Calculated properties

orthorhombic CsTaB2O6 (Pmn2_1), B interstitial (B(i)) by r2SCAN with HSE06 band edges (remark: further charges may be stable) => zero phonon line (hole capture at charge +2) 3.51 eV, relaxation energy (hole capture at charge +2) 1.09 eV, emission peak if radiative (hole capture at charge +2) 2.42 eV
Sc4Ni2PtAu (R-3m), 197Au Mössbauer spectrum by DFT (r2SCAN) => quadrupole splitting (Au) -0.16 mm/s, field gradient Vzz (Au) -1.46 ×10²¹ V/m², field gradient's asymmetry (Au) 0.00
trigonal RbNaAlF6 (P312) by hybrid DFT (HSE06) => sizes of the largest moments within atomic spheres (F) 0.18 μB
Cu2TiSe3 (C2/m), Nb on Ti's site by DD-RSH-CAM (remark: further charges may be stable) => transition level above valence band (+1/0) 0.39 eV, transition level below conduction band (+1/0) 0.55 eV
Mn2Co2NiPtAl2 (P-4m2) by DFT (r2SCAN) => field gradient Vzz (Pt) 0.80 ×10²¹ V/m², field gradient's asymmetry (Pt) 0.00
tetragonal Y2ScAu2 (P4/mbm) by DFT (r2SCAN) => universal anisotropy index 1.5
trigonal NaTeF6 (P312) by r2SCAN shifted to the HSE06 gap => theoretical onset above band gap 0.26 eV, onset of direct absorption at 10 per μm 1.81 eV, direct absorption at 589 nm 0.00 per μm, efficiency of an ideal solar cell 0.5 μm thick by direct absorption 4.7 %
cubic GaAl3P4 (P-43m), Ce replacing Ga (Ce(Ga)), under the most favorable growth conditions for the defect by r2SCAN with HSE06 band edges (remark: further charges may be stable) => formation energy with Fermi level in mid gap 2.69 eV
orthorhombic YFeSi (Pnma) by r2SCAN with spin–orbit coupling => magnetic anisotropy constant 0.056 MJ/m³, magnetic anisotropy energy 0.019 meV per magnetic atom
orthorhombic Ca2HfO4 (Pbam), Ca interstitial (Ca(i)), under the most favorable growth conditions for the defect by r2SCAN with HSE06 band edges (remark: further charges may be stable) => formation energy with Fermi level at valence band top (charge +1) -0.04 eV
BaScPt (P4/nmm) by r2SCAN+rVV10 => plasma frequency 1.64 eV, rms Fermi velocity 2.26 ×10⁵ m/s, resistivity times mean free path 47.7 ×10⁻¹⁶ Ω m², lowest plasma frequency 0.95 eV, highest plasma frequency 1.90 eV, resistivity times mean free path along best axis 37.5 ×10⁻¹⁶ Ω m²
tetragonal Sr4As2O (I4/mmm), Gd replacing Sr (Gd(Sr)), Wyckoff position 4c at (0, 0.5, 0), growth conditions giving the defect its lowest formation energy by r2SCAN+rVV10 with HSE06 band edges (remark: further charges may be stable) => formation energy with Fermi level in mid gap -0.51 eV
tetragonal Ga2MoO6 (P4_2/mnm) by HSE06 with spin–orbit coupling => undoped Seebeck coefficient (900 K) -519 μV/K
orthorhombic ZnInON (Pmc2_1) by DFT (r2SCAN) => rms displacement along one axis at 0 K (Zn) 0.043 Å, rms displacement along one axis at 0 K (O) 0.056 Å, rms displacement along one axis at 0 K (N) 0.053 Å
bilayer with In2Se3-oct on top of MoO3 by r2SCAN+rVV10 (remark: unreliable, as it has next to no gap) => spacing 2.919 Å, interface dipole -0.048 eV
tetragonal Ti5CrSb2 (I4/mcm) by r2SCAN with spin–orbit coupling => magnetic anisotropy constant -0.056 MJ/m³, magnetic anisotropy energy -0.050 meV per magnetic atom
monoclinic MgIrSn3 (C2/m) by DFT (r2SCAN) => quadrupole coupling size (Ir) 140 MHz, highest NQR line (Ir) 73.3 MHz
Rb2AuGaH6 (Cm) by DFT (r2SCAN) => quadrupole coupling size (Au) 1332 MHz, highest NQR line (Au) 666 MHz
Y3Mg3Cu2Au (P-62m) by DFT (r2SCAN) => field gradient Vzz (Au) 6.48 ×10²¹ V/m², field gradient's asymmetry (Au) 0.00
orthorhombic MnAs3 (Pnma) by r2SCAN with spin–orbit coupling => orbital moments (spins along a, Mn) 0.018 μB, orbital moments (spins along c, Mn) 0.017 μB
monoclinic Ag2CdSnSe2S2 (C2) by GW (G0W0 from r2SCAN) => theoretical band gap 1.17 eV
Ra2EuBiO6 (R-3) by DFT (r2SCAN) => energy above hull 0.0 meV/atom, cohesive energy 4.86 eV/atom, density 8.98 g/cm³, formation energy with spin-orbit coupling -2.379 eV/atom
ZnGeP2 (101) [I-42d] grown on CuGaSe2 (101) [I-42d], coincidence cell 2 by r2SCAN+rVV10 with HSE06 band edges (remark: this method missed its lab check) => valence offset (film less substrate) 0.17 eV
tetragonal VCr4Mn5 (P4/mmm) by r2SCAN with spin–orbit coupling => magnetic anisotropy constant -0.0095 MJ/m³, magnetic anisotropy energy -0.0008 meV per magnetic atom